## Al3InAs4 (P-43m, No. 215)
LDA results
formation energy referenced to the F-43m phases of InAs and AlAs: 7.220 meV atom⁻¹

## Zr3WO8 (P1, No. 1)
PBE results
formation energy from the elements: -2.9 eV per atom

## Hf2ZrC3 (P-3m1, No. 164), (10-10) surface plane, d_slab = 5.7 Å
PBE results
work function φ: 4.1 eV

## TaPbS2 (P63/mmc, No. 194), (11-20) surface plane, d_slab = 6.6 Å
r²SCAN+rVV10 results
remark: doubtful: it includes the strain energy of another functional's geometry
surface formation energy: 1.3 J/m²

## geikielite (magnesium titanium trioxide), (0001) surface plane, d_slab = 4.6 Å
HSEsol results
calculated lowest direct bandgap: 5.102 eV
experiment: bulk MgTiO3 (R-3): band gap = 3.7 eV (298 K)

## InAlN2 (P3m1), (11-20) surface, 6.7 Å film
PBE+D3 results
ionization potential: 5.4 eV

## yttrium orthoniobate (P2/c, No. 13), (001) surface plane, d_slab = 10.5 Å
PBE0@PBE results
ionization potential: 8.8 eV

## Fe5Co2Ni3 (P2/m, No. 10), (110) surface plane, d_slab = 8.5 Å
EAM (force field) results
surface formation energy: 1.9 J/m²

## GaAl3O6 (R3, No. 146), Hg replacing Ga (Hg_Ga), on 1 of 4 sublattice sites
PBEsol results
a: 4.884 Å
c-axis lattice parameter: 13.21 Å
mean dopant-site bond length (CN = 6): 2.226 Å
lattice volume change on a per-atom basis: 2.684 %

## Cu2HgSiSe4 (I-4, No. 82), Bi replacing Si (Bi_Si), on 1 of 4 sublattice sites
PBE results
substitution energy E_sub: 1.0 eV

## MgAu2TiGe2 (R3m, No. 160), (11-20) surface plane, d_slab = 6.4 Å
RPBE results
remark: doubtful: the gap is so narrow that the bands may be crossed or inverted
calculated lowest direct bandgap: 0.143 eV

## FePtNi2 (Imma), (110) surface, 6.3 Å film
BLYP results
magnetization M: 1.2 μB/atom

## MgZnSSe (P3m1, No. 156), (11-20) surface plane, d_slab = 8.1 Å
PBE results
surface formation energy: 0.3 J/m²

## CdInAlO4 (Cm, No. 8), neutral vacancy on the Cd sublattice (V_Cd), (11-20) biaxial strain ε = -1.6% (indexed on the ordered crystal's axes), 28 atoms per cell, elemental reference states
PBEsol+D3(BJ) results
remark: doubtful: it includes the strain energy of another functional's geometry
E_f: 5.4 eV

## Si2AsP, Ge replacing As (Ge_As) (site 2 of 3) in a sheet, x_Ge = 11.1%
revPBE results
work function φ: 5.4 eV

## ScTaO4 (Pc)
r2SCAN results
bulk modulus B: 169 GPa

## Bi3SbSe6, sheet
HSE06 results
remark: doubtful
EA: 4.9 eV

## ZnCdS2 (P-4m2, No. 115)
PET-OMat-S (machine-learned potential) results
θ_D^el: 278.8 K

## ScInN2 (P2/m, No. 10)
PBEsol results
orientationally averaged electronic relative permittivity ε_r,∞: 9.406
directionally averaged long-wavelength refractive index: 3.067

## NiAs-type SnCu (P63/mmc)
PBEsol results
electronic density of states near the Fermi level (within about 0.2 eV): 0.329 states/eV per atom
Fermi velocity averaged over the Fermi surface: 11.56 10⁵ m/s

## HfTi2N3 (P-3m1, No. 164), (10-10) surface plane, d_slab = 8.0 Å
PBE results
work function φ: 4.1 eV

## NiO (P42/mmc), (101) surface, 7.3 Å film
PBEsol+U results
remark: doubtful: it includes the strain energy of another functional's geometry
surface formation energy: 1.5 J/m²

## TaVMoO8, free-standing 2D crystal
r²SCAN+D3(BJ) results
remark: doubtful
EA: 7.4 eV

## Pt2GeSi (P21/m, No. 11), (010) surface plane, d_slab = 3.6 Å
PBEsol results
surface formation energy: 1.2 J/m²